{"compound": "MgZn3S4", "space_group": "I-42m", "system": "(110) surface, ending in Zn2S2 over MgZnS2 and, on the other side, ending in MgZnS2 over Zn2S2", "method": "DFT (r2SCAN)", "mean surface energy γ [J/m^2]": 0.58, "mean tensile surface stress averaged over in-plane directions [N/m]": 0.2}
{"compound": "CaYRh₂Zn", "space_group": "Imm2, No. 44", "system": "(101) surface, Y-terminated, with 2 Rh beneath and, on the other side, Zn-terminated, with Ca beneath", "method": "DFT (r2SCAN)", "mean surface energy γ [J/m^2]": 1.33, "mean tensile surface stress averaged over in-plane directions [N/m]": 1.8}
{"compound": "D022 VPt₃", "system": "(101) surface, terminated by a half layer of Pt, with Pt and Pt beneath and, on the other side, terminated by a half layer of Pt, with V beneath", "method": "DFT (r2SCAN)", "mean surface energy γ [J/m^2]": 2.48, "mean tensile surface stress averaged over in-plane directions [N/m]": 2.2}
{"compound": "NdCoGe₃", "space_group": "I4mm, No. 107", "system": "(101) surface, terminated by a half layer of Nd, with Ge beneath", "method": "DFT (r2SCAN)", "mean surface energy γ [J/m^2]": 1.18, "mean tensile surface stress averaged over in-plane directions [N/m]": 1.8}
{"compound": "Mg3Ta2Al18", "space_group": "Fd-3m", "system": "(100) surface, ending in MgAl4 over 2 Al and, on the other side, ending in 2 Al over 4 Al", "method": "DFT (r2SCAN)", "mean surface energy γ [J/m^2]": 1.30, "mean tensile surface stress averaged over in-plane directions [N/m]": 0.9}
{"compound": "AuCu3-type ScIn3", "space_group": "Pm-3m", "system": "(110) surface, ending in ScIn over 2 In and, on the other side, ending in 2 In over ScIn", "method": "DFT (r2SCAN)", "mean surface energy γ [J/m^2]": 0.82, "mean tensile surface stress averaged over in-plane directions [N/m]": 1.6}
{"compound": "Th₂Ag", "space_group": "I4/mcm, No. 140", "system": "(110) surface, Th-terminated, with 2 Ag beneath and, on the other side, terminated by 2 Th, with Th beneath", "method": "DFT (r2SCAN)", "mean surface energy γ [J/m^2]": 1.30, "mean tensile surface stress averaged over in-plane directions [N/m]": 1.0}
{"compound": "Nb₄GaC₃", "space_group": "P6₃/mmc, No. 194", "system": "(10-11) surface, Nb-terminated, with C (out of NbC), Ga (out of NbGa), Nb (out of NbGa), Nb, Nb, C, C, NbC, NbGa, C, Nb (out of NbGa) and Nb beneath and, on the other side, terminated by Ga (out of NbGa), with Nb, Nb, C, NbC, Ga (out of NbGa), C, Nb (out of NbGa), Nb, Nb (out of NbC), Nb, C, C, C and NbC beneath", "method": "DFT (r2SCAN)", "mean surface energy γ [J/m^2]": 2.31, "mean tensile surface stress averaged over in-plane directions [N/m]": 3.1}
{"compound": "Nb₆Ni₁₆Si₇ G phase", "system": "(100) surface, terminated by 4 Si, with Nb beneath and, on the other side, Nb-terminated, with 4 Ni beneath", "method": "DFT (r2SCAN)", "mean surface energy γ [J/m^2]": 2.85, "mean tensile surface stress averaged over in-plane directions [N/m]": 1.7}
{"compound": "Ti5NbBi2", "space_group": "P-4m2", "system": "(001) surface, ending in Bi over 2 Ti and, on the other side, ending in Ti over Bi", "method": "DFT (r2SCAN)", "mean surface energy γ [J/m^2]": 1.46, "mean tensile surface stress averaged over in-plane directions [N/m]": 1.4}
{"compound": "Sc₄ZrN₅", "space_group": "Immm, No. 71", "system": "(011) surface, terminated by a half layer of Sc, with N and Zr beneath and, on the other side, terminated by a half layer of Sc, with N, Sc, N, Sc, N and Sc beneath", "method": "DFT (r2SCAN)", "mean surface energy γ [J/m^2]": 2.18, "mean tensile surface stress averaged over in-plane directions [N/m]": 1.0}
{"compound": "ZrIrSn", "space_group": "P-62m", "system": "(11-21) surface, ending in Ir over Sn and, on the other side, ending in 2 Ir over 2 Zr", "method": "DFT (r2SCAN)", "mean surface energy γ [J/m^2]": 1.40, "mean tensile surface stress averaged over in-plane directions [N/m]": 2.1}
{"compound": "Sc2NiIrAl4", "space_group": "Amm2", "system": "(102) surface, ending in half a plane of Sc over Sc and Al and, on the other side, ending in half a plane of Sc over Al", "method": "DFT (r2SCAN)", "mean surface energy γ [J/m^2]": 1.80, "mean tensile surface stress averaged over in-plane directions [N/m]": 0.7}
{"compound": "GdAgGe", "space_group": "P-62m", "system": "(10-10) surface, ending in half a plane of Ag over Ge and, on the other side, ending in half a plane of Ag over GdAgGe", "method": "DFT (r2SCAN)", "mean surface energy γ [J/m^2]": 1.38, "mean tensile surface stress averaged over in-plane directions [N/m]": 0.6}
{"compound": "MgRh3Al2", "space_group": "P4/mmm", "system": "(100) surface, ending in MgAl2 over 3 Rh and, on the other side, ending in 3 Rh over MgAl2", "method": "DFT (r2SCAN)", "mean surface energy γ [J/m^2]": 2.67, "mean tensile surface stress averaged over in-plane directions [N/m]": 0.5}
{"compound": "RuIn3", "space_group": "P42/mnm", "system": "(001) surface, ending in half a plane of In over In and, on the other side, ending in half a plane of In over RuIn", "method": "DFT (r2SCAN)", "mean surface energy γ [J/m^2]": 1.32, "mean tensile surface stress averaged over in-plane directions [N/m]": 0.6}
{"compound": "9R-BaRuO₃", "space_group": "R-3m, No. 166", "system": "(10-11) surface, Ba-terminated, with O beneath and, on the other side, BaO-terminated, with Ba beneath", "method": "DFT (r2SCAN)", "mean surface energy γ [J/m^2]": 0.82, "occupied surface-state energy referenced to the valence band top [eV]": 0.12, "mean tensile surface stress averaged over in-plane directions [N/m]": 0.4}
{"compound": "ScVPt2Sn2", "space_group": "Pmn21", "system": "(011) surface, ending in Sn over ScPtSn and, on the other side, ending in Sc over Pt", "method": "DFT (r2SCAN)", "mean surface energy γ [J/m^2]": 1.56, "mean tensile surface stress averaged over in-plane directions [N/m]": -0.1}
{"compound": "ortho-II Ba₄Y₂Cu₆O₁₃", "system": "(011) surface, terminated by O (out of CuO₃), with Ba beneath and, on the other side, terminated by CuO₂ (out of CuO₃), with Y beneath", "method": "DFT (r2SCAN)", "mean surface energy γ [J/m^2]": 1.05, "mean tensile surface stress averaged over in-plane directions [N/m]": 1.3}
{"compound": "DyPdIn", "space_group": "P-62m, No. 189", "system": "(11-20) surface, Dy-terminated, with 3 Pd beneath and, on the other side, terminated by 2 Dy, with In beneath", "method": "DFT (r2SCAN)", "mean surface energy γ [J/m^2]": 1.35, "mean tensile surface stress averaged over in-plane directions [N/m]": 0.4}
{"compound": "Ta₄Zn₃", "space_group": "P6/mmm, No. 191", "system": "(10-10) surface, Ta-terminated, with 2 Zn beneath and, on the other side, Ta₂Zn-terminated, with Ta beneath", "method": "DFT (r2SCAN)", "mean surface energy γ [J/m^2]": 2.59, "mean tensile surface stress averaged over in-plane directions [N/m]": 1.6}
{"compound": "Zn2Sn2Sb3P", "space_group": "C2", "system": "(001) surface, ending in Sb over Zn and, on the other side, ending in Zn over Sb", "method": "r2SCAN+rVV10", "mean surface energy γ [J/m^2]": 0.70, "mean tensile surface stress averaged over in-plane directions [N/m]": 1.4}
{"compound": "NbFeGe", "space_group": "Amm2, No. 38", "system": "(011) surface, terminated by a half layer of Fe, with NbFeGe beneath and, on the other side, terminated by a half layer of Fe, with Ge beneath", "method": "DFT (r2SCAN)", "mean surface energy γ [J/m^2]": 2.20, "mean tensile surface stress averaged over in-plane directions [N/m]": 1.5}
{"compound": "4H hexagonal Ag", "system": "(0001) surface, Ag-terminated, with Ag beneath", "method": "DFT (r2SCAN)", "mean surface energy γ [J/m^2]": 0.91, "mean tensile surface stress averaged over in-plane directions [N/m]": 1.1, "expt.": "Ag (Fm-3m): mean surface energy 1.14 J/m² (crystal-vapour)"}